DFT results

Within PET-OMAD-S (machine-learned potential), Au2Cu13 (P-1) is found to have an arithmetic mean of the Voigt and Reuss shear moduli of 43.42 GPa, a VRH-averaged elastic modulus E of 119.0 GPa, a Poisson's ratio (Hill) of 0.371, a longitudinal acoustic velocity (polycrystalline average) of 4.367 km s⁻¹, a shear sound speed (polycrystalline) of 1.978 km s⁻¹ and a Debye temperature from elastic constants of 288.6 K. Mn on a lattice site in hcp Ni (site fraction 1/36) was studied in DFT-r2SCAN, where its substitutional energy equals -0.85 eV. As-site Ge (next to 3 Au and 6 Ca) in CaAuAs (P31m, No. 157) (site fraction 1/9) was studied in DFT-PBEsol, where its substitutional energy equals 0.69 eV. Within DFT-r2SCAN, a neutral C vacancy (site 4 of 4) in Nb3Mo3Al2C4 (P3m1, No. 156) (48-atom simulation cell) is found to have a DOS near EF (about ±0.4 eV) of 0.470 states/eV per atom. The (110) surface of Zr2NbAg (P4/mmm) (7.2 Å film) was studied in r2SCAN+D3(BJ), where its DOS near EF (about ±0.2 eV) equals 1.394 states/eV per atom. Within r2SCAN+rVV10, Pd-site Li in Y2Pd2In (P4/mbm, No. 127) (site fraction 1/12) is found to have a substitutional energy of 1.70 eV. Te-site Pb (next to 3 As) in Ge2As2Te5 (P-3m1, No. 164) (doped with 20% lead) was studied in DFT-r2SCAN, where its computed energy of the lowest unoccupied state relative to the highest occupied state equals 0.000 eV. TiNbCN (P-6m2, No. 187) was studied in r2SCAN+SOC, where its DOS near EF (about ±0.4 eV) equals 0.477 states/eV per atom.